compound	method	remark	lg(k_des/s⁻¹) at T = 200 °C	lg(k_des/s⁻¹) at T = 300 °C	lg(k_des/s⁻¹) at T = 400 °C
CH2NH on the Mo/Si-terminated (110) surface of tetragonal MoSi2	detailed balance with unit sticking on rev-vdW-DF2	this method missed its lab check on binding energies	-4.4	-0.5	2.2
Cl atom adsorbed on the Co/Si-terminated (100) surface of CoSi	detailed balance with unit sticking on rev-vdW-DF2	this method missed its lab check on binding energies	-22.1	-15.7	-11.3